Calculated properties

PdCdSi (palladium cadmium silicide) (No. 69), at 4.5 GPa | r2SCAN | mean density of states in a window of roughly ±0.2 eV centred on E_F: 0.293 states/eV per atom
cobalt monoaluminide (No. 25), -0.75% uniaxial strain along [001] | PBE | mean density of states in a window of roughly ±0.2 eV centred on E_F: 0.765 states/eV per atom | spin polarisation in the vicinity of the Fermi level: -41.46 % | largest atomic spin magnetic moment: 1.246 Bohr magnetons